Computed values

We ran SevenNet-l3i5 (machine-learned potential) on MoTa4 [R-3m] (+2.25% uniaxial strain along [11-20]) and found that its volume per atom is 17.8 Å^3/atom.

When ZrAuGa [P-6m2] is calculated with HSE06, the volume per atom is 18.5 Å^3/atom.

When ordered In0.5Al0.5P0.5As0.5 [R3m] (+3% biaxial strain in the (0001) plane) is calculated with PBEsol+D3(BJ), the volume per atom is 24.4 Å^3/atom.

When B2CaO6Si [R-3] is calculated with optB86b-vdW, the volume per atom is 9.5 Å^3/atom.

When Au6BSn2 [Fm-3m] is calculated with GAM, the volume per atom is 19.3 Å^3/atom.

We ran vdW-DF3-opt1 on AsLa2Te [R-3m] (+1% biaxial strain in the (11-20) plane) and found that its volume per atom is 31.3 Å^3/atom.

We ran r2SCAN on SrZnB2O5 [C2] and found that its volume per atom is 11.8 Å^3/atom.

We ran PET-OMAD-S (machine-learned potential) on AsBr2CaClPb2 [P4/mmm] and found that its volume per atom is 30.5 Å^3/atom.